Task: estimate the r²SCAN+rVV10 result for the band of the O-H stretch of hydrogen-bonded OH bonded to Al and Si (one mode per cell) at the reacting site after the step Al-O-H* + Hf(NMe2)4 → Al-O-Hf(NMe2)3* + HNMe2 (earlier: AlMe3 monomer binds at O-H and loses Me as CH4, then H2O replaces the grafted group's Me with OH, releasing CH4 (twice)) on SiO₂(101) (α-cristobalite, 4.9 single silanols/nm²) (1.6 nm² cell) (remark: not checked against measurements; the product may have lower forms).
Answer: infrared intensity (per cell, field normal to the surface) 0.2 km/mol

Task: estimate the ωB97M-V//r²SCAN+rVV10 result for the etch step (*N)2SiF2 + HF(g) → (*N)SiF3 + *NH (HF breaking the Si-N back bond; once the site has reacted with 1 HF; the site also has a dative bond to *NH2) on β-Si₃N₄(0001) terminated with 6.0 NH₂/nm² and 6.0 NH/nm² (1.50 nm² cell) (remark: not checked against measurements; other bonds change too).
Answer: reaction energy (from the separated reactants to the product, at the best site found) -1.59 eV

Q: What does rev-vdW-DF2 give for an adsorbed layer of AlF on Al-terminated NiAl(100) (1.0 nm² cell) (remark: lies above a mixture of thinner and denser layers in rev-vdW-DF2)?
A: The work function (6.0 per nm²) is 4.55 eV and the mean Bader charge per adsorbate (6.0 per nm²) is -0.05 e.

Task: estimate the HSE06-D3(BJ)//r²SCAN+rVV10 result for the etch reaction CdF2(s) + H2(g) → CdHF(g) + HF(g) of bulk CdF2 [Fm-3m] (remark: only r2SCAN+rVV10 has a lab check's verdict).
Answer: overall reaction energy per atom removed 2.76 eV

Task: estimate the hybrid DFT (HSE06) result for Br on O's site in HfZrO4 [P-1] (an ordered alloy, on the 2i site with 1 Hf + 2 Zr + 1 O neighbours at a mean 2.20 Å).
Answer: distance from the Br atom to its nearest neighbour, O (charge +3) 1.98 Å and displacement of the Br atom from the lattice site (charge +3) 1.55 Å

Task: estimate the r²SCAN on r²SCAN+rVV10 geometries result for the reaction Al-O + HF → Al-F + H-O of one molecule with one Al-O bond in vitreous MgAl₂O₄ (at one 1.84 Å bond picked for a low transition state, with the attacked Al bonded to 5 O, and the leaving O to 2 Al and 1 Mg at angles of 94° and 141° to the bond) (remark: the same calculation in r2SCAN+rVV10 missed its lab check on reaction energies; a learned potential made the glass; other bonds change too; the search is unsure in glasses with a metal; the attacked bond doesn't fully break).
Answer: reaction energy (from the free gas and the empty glass, negative if favourable) -1.22 eV

Q: What does ωB97M-V//ωB97X-D3(BJ) give for the protonolysis reaction Si(CH₃)(NH₂)₃(g) + NH₃(g) → Si(NH₂)₄(g) + CH₄(g) (remark: this method missed its lab check on activation energies)?
A: The activation enthalpy at 298 K (from separated reactants, singlet path) is 174.8 kJ/mol.

Task: estimate the optB88-vdW on rev-vdW-DF2 geometries result for an ordered monolayer of the sulfonic acid C10H5F17O3S (R-SO3H → RSO3* + H*, R = 1H,1H,2H,2H-perfluorodecyl, H* on a surface anion) on pristine (110) surface of rutile SnO₂ (remark: this kind of calculation missed its lab check; sensitive to the slab's thickness).
Answer: packing density with the lowest energy per molecule (out of 1.86, 2.33 and 3.11) 2.33 molecules/nm²

Q: What does rev-vdW-DF2 give for SiH4 adsorbed on Si-terminated tetragonal MoSi2(112) precovered with 4.8 Cl per nm² (1.24 nm² cell)?
A: The net Bader charge on the adsorbate is 0.01 e, the work function change on adsorption is -0.03 eV and the highest harmonic wavenumber of the adsorbate is 2187 cm-1.

Task: estimate the r²SCAN+rVV10 result for the band of the O-H stretch of hydrogen-bonded OH bonded to two Hf (the lower in wavenumber of 2 such; one mode per cell) at the reacting site after the step O-H* + O-HfCl3* → (O)2HfCl2* + HCl (earlier: HfCl4 binds at O-H and loses Cl as HCl; one surface proton had also moved) on HfO₂(001) (monoclinic, hydroxylated, 7.6 bridging OH/nm²) (1.1 nm² cell) (remark: the product may have lower forms).
Answer: mean length of the stretching bonds 1.001 Å, Cartesian force constant between the bond's two atoms (along the bond) 31.9 eV/Å² and hydrogen-bond length from H to O 1.66 Å

Task: estimate the DFT (r2SCAN) result for an In atom (bonded to 6 O at 2.07 to 2.55 Å) in non-crystalline In-Ga oxide of metal composition In:Ga = 2:1 (defect-free, quenched sample 7) (remark: such values missed their lab check, which had only other elements; a learned potential made the glass).
Answer: quadrupole coupling C_Q of ¹¹⁵In -281 MHz and field-gradient asymmetry η 0.54

Q: What does DFT (r2SCAN) give for an O atom (bonded to 4 In; 3.49 Å from the defect) at an O vacancy holding two H (charge 0; as two H on metals; the missing O was bonded to 4 In; nearest metals In at 2.1 Å, In at 2.2 Å, In at 2.4 Å, In at 2.9 Å and In at 3.9 Å) in amorphous-phase In₂O₃ (remark: such values missed their lab check; a learned potential made the glass)?
A: The quadrupole coupling C_Q of ¹⁷O is 2.64 MHz and the field-gradient asymmetry η is 0.75.

Q: What does RPBE give for Rh(111)-supported Re6 cluster (lowest form found, unreacted with the surface) (remark: the same calculation in r2SCAN+rVV10 missed its lab check)?
A: The binding energy per atom against isolated adatoms (positive if bound) is 1.10 eV, the energy to detach one atom as an isolated adatom is 1.49 eV, the energy per atom relative to the bulk metal is 1.35 eV, the binding energy per atom against free atoms (positive if bound) is 5.69 eV, the energy to split into adsorbed clusters of 4 and 2 atoms is 2.21 eV and the energy to split into adsorbed clusters of 3 and 3 atoms is 1.92 eV.

Q: What does binary-encounter-Bethe (BEB) theory on G0W0 levels//ωB97X-D3(BJ) give for gaseous MoMeF5 (name: pentafluoro(methyl)molybdenum) (remark: not checked against measurements)?
A: The electron-impact ionization rate coefficient (Maxwellian electrons, kT = 2 eV) is 5.4e-17 m³/s, the electron-impact ionization rate coefficient (Maxwellian electrons, kT = 3 eV) is 7.7e-16 m³/s, the electron-impact ionization rate coefficient (Maxwellian electrons, kT = 5 eV) is 8e-15 m³/s and the electron-impact ionization rate coefficient (Maxwellian electrons, kT = 10 eV) is 5.9e-14 m³/s.

Task: estimate the r²SCAN on HSE06 geometries result for a F atom occupying an O lattice site neighboring an Y-site vacancy (F(O)–V(Y)) in cubic Y₂O₃ [Ia-3, no. 206] (charge -1, spin 1/2, on the Y site with 6 O at a mean 2.28 Å, about C1 symmetry, nucleus: O with 4 Y at 2.26 to 2.32 Å, 2.79 Å from the atom with the most spin) (remark: this charge is never the stable one).
Answer: quadrupole coupling eQVzz/h of ¹⁷O -1.58 MHz and net spin on the atom (in its Voronoi cell) 0.061 electrons

Task: estimate the PBEsol ΔSCF on r²SCAN geometries result for a C atom occupying an O lattice site neighboring a La atom occupying an Al lattice site (C(O)–La(Al)) in alpha-Al₂O₃ (charge 0, atom: O with 1 C at 1.71 Å and 4 Al at 1.83 to 2.20 Å, 1.7 Å from the defect) (remark: such values missed their lab check).
Answer: core-level O 1s binding-energy shift (relative to the perfect crystal) 0.40 eV

Q: What does a mean-field microkinetic model on RPBE//rev-vdW-DF2 (worse than guessing on published processes) give for Pt deposition on an Pt(111) substrate by thermal ALD with sequential exposures to Pt(CH₂CHCH₂)₂ and then O₂ (doses: 10 Pa for 2 s then 100 Pa for 10 s, with 5 s purges) (remark: this model missed its lab check; the precursor already loosens a ligand as it lands; the model has no sink for the precursor's carbon, so any that stays limits growth; no growth of Pt, with solid C favoured; that may be false, as this functional puts deposition too far uphill)?
A: The net Pt growth per cycle (100 °C) is 0.00 atoms/nm².

Q: What does PBEsol at r²SCAN's lattice give for interstitial C neighboring interstitial C (Cᵢ–Cᵢ) in cubic diamond (C) (charge -1, C1 symmetry, local vibrational mode: the 3rd highest of 9 found about its light atoms, mainly a stretch of C-C)?
A: The harmonic wavenumber is 1714 cm-1.

Q: What does DD-PBE0 on HSE06 geometries give for an Al atom occupying a Zr lattice site neighboring a Ga atom occupying a Zr lattice site (Al(Zr)–Ga(Zr)) in m-ZrO₂ (charge -1, spin 1/2, about C1 symmetry, nucleus: Ga with 4 O at 1.91 to 1.93 Å, part of the defect, 2.69 Å from the atom with the most spin) (remark: this charge is never the stable one)?
A: The quadrupole coupling eQVzz/h of ⁶⁹Ga is 33.6 MHz and the net spin on the atom (in its Voronoi cell) is -0.003 electrons.

Q: What does r²SCAN-D4//ωB97X-D3(BJ) give for the gas-phase dissociation Y(NHMe)3 → Y(NHMe)2 + NHMe (remark: not checked against measurements)?
A: The bond dissociation energy at 0 K is 3.57 eV.

Q: What does HSE06+D3(BJ) give for interstitial oxygen near the interface between amorphous Al₂O₃ and monolayer MoS₂ (0.4 Å into the monolayer MoS2 from interface 1, bonded to 1 S at charge 0, bonded to 2 Al + 1 H at charge -2) (remark: one site in one model; shallow levels aren't counted; includes a wider rearrangement of the stack; the defect moves or rebonds away from this site)?
A: The stable charge across the gap of monolayer MoS2 is 0.00 e.

Task: estimate the B3LYP-D4/C-PCM with 12 explicit outer waters result for [Ti(NH₂OH)(H₂O)₅]³⁺(aq) (octahedral, doublet, ligand bound by 1 O on N, protonated at amine N; ligand, in any protonation state: hydroxylamine).
Answer: mean bond length from Ti to the ligand's O on N 1.974 Å, mean bond length from Ti to water 2.077 Å, number of hydrogen bonds donated to the outer waters 10 and number of hydrogen bonds accepted from the outer waters 2

Task: estimate the DFT (r2SCAN) result for polar o-HfO₂ with 6.25% of the cations replaced by In and 1.56% of the O sites left vacant as compensation ((111) film at -2% biaxial strain, one quasi-random Hf30In2O63 cell, lowest unconstrained path found for polarization reversal in 32 formula units) (remark: not checked against measurements).
Answer: switching barrier 31.8 meV per formula unit

Task: estimate the ωB97M-V//r²SCAN+rVV10 result for the reaction OH* + AcOH → OAc* + H2O (surface group's replacement) on hydroxylated (0001) surface of hexagonal La₂O₃ with 10.0 OH groups per nm² (1.20 nm² cell) (remark: not checked against measurements; the product isn't quite the equation's).
Answer: reaction energy (from the separated reactants to the separated products) -0.86 eV, reaction energy (from the separated reactants to the adsorbed products, before desorption) -1.16 eV and desorption energy of the gaseous product 0.30 eV